DFT results

With r2SCAN meta-GGA, we obtain for Mg₅Pd₂Sr (Immm) a shortest Mg–Pd bond length of 2.60 angstrom and a shortest Sr–Pd bond length of 3.36 angstrom.